supported Sn4 cluster on low-cristobalite SiO2(101) covered with OSiMe3 at 2.4 groups/nm² and OH at 2.4 groups/nm², most stable configuration found, no reaction with the surface by DFT (PBEsol) (remark: the same calculation in r2SCAN+rVV10 missed its lab check) => dissociation energy into adsorbed 2-atom and 2-atom clusters 3.92 eV